Within LAK on r2SCAN geometries, an O atom (bonded to 2 Ga and 2 Zn at 1.88 to 2.12 Å) in amorphous ternary oxide containing gallium and zinc in a mole ratio of 1 to 1 (defect-free, melt-quenched sample 4) (remark: such values missed their lab check; a learned potential made the glass) is found to have a ¹⁷O C_Q of 3.40 MHz.
An O atom (bonded to 3 Ga at 1.84 to 1.90 Å) (the lower in coupling of 2 such) in am-Ga2O3 (defect-free, melt-quenched sample 6) was studied in LAK on r2SCAN geometries (remark: such values missed their lab check; a learned potential made the glass), where its ¹⁷O C_Q equals 4.32 MHz.
Within DFT (r2SCAN), Hf on Al's site next to interstitial O in α-Al2O3 in R-3c (charge +2, C1 symmetry, local vibrational mode: the only one, mainly a stretch of O-O) is found to have a mode kinetic energy fraction on the defect O of 0.47, a fractional contribution to the kinetic energy of the mode from one oxygen atom located 1.38 Å from the defect oxygen of 0.46 and an angle between the c axis and the displacement of the defect O atom of 87 deg.
Within DFT (r2SCAN), C on O's site next to interstitial H in HfO2 in Pca21 (charge +3, at a 3-fold site of O, C1 symmetry) is found to have a H-C bond distance at the defect site of 1.094 Å and a total spin moment m_spin of 0 Bohr magnetons.